Computed values

Task: estimate the MS-B86bl result for NiCu3 in Pmmm, #47.
Answer: electronic DOS in a window of about ±0.2 eV centered on the Fermi energy 0.532 states/eV per atom, Fermi velocity averaged over the Fermi surface 4.579 10⁵ m/s and relative total energy (I4/mmm phase taken as zero) -1.27 meV/atom

Q: What does MS-PBEl give for Ag3Al in I4/mmm?
A: The electronic DOS in a window of about ±0.2 eV centered on the Fermi energy is 0.309 states/eV per atom and the Fermi velocity averaged over the Fermi surface is 11.33 10⁵ m/s.

Q: What does TM give for CuZn3Te4 in P-43m, #215 (under biaxial strain of +1% in the (110) plane)?
A: The electronic DOS in a window of about ±0.2 eV centered on the Fermi energy is 0.516 states/eV per atom.

Q: What does TPSS give for vanadium(II) selenide (VSe) in P63/mmc, #194 (under biaxial strain of -2.4% in the (0001) plane) (remark: not the ground state)?
A: The electronic DOS in a window of about ±0.2 eV centered on the Fermi energy is 0.698 states/eV per atom, the Fermi velocity averaged over the Fermi surface is 2.483 10⁵ m/s, the spin polarization near EF is 44.14 % and the maximum spin magnetic moment on a single atom is 2.358 μ_B.